Calculations on the Ca-Pd compound Ca₂Pd₃ (Immm) with DFT-r2SCAN yield a room-temperature resistivity of 11 μΩ-cm.
With DFT-r2SCAN, we obtain for palladium copper arsenide (PdCu₄As) (F-43m) a crystal density of 9.149 g/cm3, an avg. NN distance rNN of 2.544 Å, a length of lattice vector a of 6.813 Å and an As-site bond length averaged over the 16 nearest neighbours of 2.856 Å.